- Ga2AlBP4 [P3m1], neutral Ga vacancy (site 1 of 2), 32-atom cell: r²SCAN+rVV10 (remark: doubtful: the moment doesn't fit the electron count, so bands are partly filled on this k-mesh) total spin magnetic moment of the cell 1.144 μ_B, largest local magnetic moment (spin contribution) 0.417 μ_B
- Ni$_3$In [P6$_3$/mmc, hexagonal], As$_{In}$ defect, 1 in 6: r2SCAN (remark: doubtful) total spin magnetic moment of the cell 4.559 μ_B
- AmOBr [P4/nmm], neutral Cu interstitial, 24-atom cell: LDA+U total spin magnetic moment of the cell 49 μ_B, largest local magnetic moment (spin contribution) 5.384 μ_B
- ordered In$_{0.25}$Ga$_{0.375}$Al$_{0.375}$N [Cm, monoclinic], neutral v$_{N}$ defect (site 4 of 8), 32-atom cell: r2SCAN (remark: doubtful: the moment doesn't fit the electron count, so bands are partly filled on this k-mesh) total spin magnetic moment of the cell 0.625 μ_B, largest local magnetic moment (spin contribution) 0.041 μ_B